DFT results

We ran r2SCAN meta-GGA on C14 Be₂V and found that its intrinsic resistivity at 300 K is 26 μΩ cm.

When hafnium palladium nickel germanide (HfPdNi₂Ge₂) (P4mm) (under biaxial strain of +1% in the (001) plane) is calculated with DFT (PBEsol), the intrinsic resistivity at 300 K is 64 μΩ cm.

We ran DFT (PBEsol) on Hf4AsSnN2 (P-6m2) and found that its intrinsic resistivity at 300 K is 17 μΩ cm.

We ran DFT (PBEsol) on MgYRh4 (F-43m) and found that its intrinsic resistivity at 300 K is 33 μΩ cm.

We ran r2SCAN meta-GGA on ordered W₀.₇₅Mo₀.₂₅ (Immm) and found that its intrinsic resistivity at 300 K is 5 μΩ cm.

We ran DFT (PBEsol) on LaIr₂B₂N (I4/mmm) and found that its intrinsic resistivity at 300 K is 17 μΩ cm.

When CaLa2Zn (P4mm) is calculated with DFT (PBEsol), the intrinsic resistivity at 300 K is 83 μΩ cm.

When MgMoRu2 (P4/mmm) is calculated with r2SCAN meta-GGA, the intrinsic resistivity at 300 K is 25 μΩ cm.

We ran r2SCAN meta-GGA on the Cu-Ir-Ni-Al compound CuIrNi₂Al₄ (Pmm2) and found that its intrinsic resistivity at 300 K is 12 μΩ cm.

When hafnium rhodium phosphide (HfRhP) (P-62m) is calculated with r2SCAN meta-GGA (remark: doubtful), the intrinsic resistivity at 300 K is 213 μΩ cm.

When the Sc-Zn-Ga compound Sc₂ZnGa (Fm-3m) is calculated with DFT (PBEsol), the intrinsic resistivity at 300 K is 25 μΩ cm.

We ran r2SCAN meta-GGA on the Ba-Sr-Cu-Ag compound BaSrCuAg (F-43m) and found that its intrinsic resistivity at 300 K is 31 μΩ cm.